First-principles data

Q: What does HSE06+D3(BJ) give for C6H14P4O4Te2 (P-1)?
A: The theoretical Eg^dir is 1.241 eV and the hole conductivity effective mass (directional harmonic mean) is 1.778 m₀.

Q: What does vdW-DF-C09 give for CdAgCuSiSe2Te2 (P1, triclinic) (constrained to the CuAgCdGeSe2Te2 lattice)?
A: The theoretical Eg^dir is 0.266 eV.

Q: What does optB88-vdW give for PbRhHfLi (F-43m, cubic)?
A: The theoretical Eg^dir is 1.428 eV.

Q: What does r2SCAN50 give for Al4GaBP6 (Cm, monoclinic)?
A: The theoretical Eg^dir is 4.138 eV.

Q: What does HSE06 hybrid DFT give for Ag2BiPO6 (C2/m)?
A: The theoretical Eg^dir is 1.743 eV.

Task: estimate the DD-r2SCANH result for MoLi3O3F3 (R3, rhombohedral).
Answer: theoretical Eg^dir 7.698 eV

Task: estimate the AM05 result for YHfNO2 (I212121).
Answer: theoretical Eg^dir 2.964 eV

Task: estimate the DFT (PBEsol) result for Si3GeC4 (Amm2, orthorhombic) (at p = 3 GPa).
Answer: theoretical Eg^dir 2.454 eV

Task: estimate the HSE06 hybrid DFT result for VTaSr4N2O6 (Amm2, orthorhombic).
Answer: theoretical Eg^dir 2.441 eV and median photon energy hν for optical transitions 7.800 eV

Q: What does sX-LDA give for InAl2As3 (Cmc21, orthorhombic)?
A: The theoretical Eg^dir is 1.628 eV.

Task: estimate the DFT-LDA result for C20H10N2 (P-1, triclinic) (at p = 2 GPa).
Answer: theoretical Eg^dir 0.717 eV

Q: What does HSE06+D3(BJ) give for Zr2HfSe6 (P-31c, trigonal) ((0001) biaxial strain, ε∥ = +2%, ε⊥ = 0)?
A: The theoretical Eg^dir is 1.806 eV.

Task: estimate the HSE06 hybrid DFT result for orthorhombic ZnSiN2 (Pna21, orthorhombic) ([100]–[010] shear strain: +5.4%).
Answer: theoretical Eg^dir 5.040 eV, median photon energy hν for optical transitions 10.61 eV, energy relative to the unstrained structure 12.86 meV atom⁻¹ and σ_shear 7.395 GPa

Q: What does vdW-DF3-opt2 give for Sn3Zn4SiP8 (C2, monoclinic) ((001) biaxial strain, ε∥ = +2.4%, ε⊥ = 0)?
A: The theoretical Eg^dir is 0.705 eV.

Q: What does DD-RSH-CAM give for C2Cl16Si6 (P-1, triclinic) (at p = 1.5 GPa)?
A: The theoretical Eg^dir is 7.596 eV.

Q: What does r2SCAN meta-GGA give for HgCd3Te4 (Fmm2, orthorhombic)?
A: The theoretical Eg^dir is 0.709 eV.
As measured, Cd0.75Hg0.25Te (alloy, F-43m) has an optical gap of 1.03 eV (film, electrodeposited, annealed at 300 C, optical absorption).